{"compound": "La6Cu2Sn7", "space_group": "C2/m", "method": "r2SCAN", "remark": "metallic, and in good metals electrons carry most of the heat", "B/G": 1.92, "longitudinal wave velocity [km/s]": 3.88, "transverse acoustic velocity [km/s]": 2.15, "Debye velocity [km/s]": 2.39, "θD [K]": 234, "minimum lattice contribution to the thermal conductivity [W/(m·K)]": 0.49}
{"compound": "C₁₀H₁₀MnN₈O₆", "space_group": "P-1, no. 2", "method": "r²SCAN+rVV10", "Js [T]": 0.17}
{"compound": "Hf₅NbRh₄", "space_group": "P4/mmm, no. 123", "method": "r2SCAN", "reflectivity at 450 nm [%]": 40, "reflectivity at 550 nm [%]": 49, "reflectivity at 633 nm [%]": 59, "reflectivity at 650 nm [%]": 61}
{"compound": "MgInCl₃", "space_group": "Pnma, no. 62", "method": "r²SCAN+rVV10", "volume [Å3/atom]": 24.2}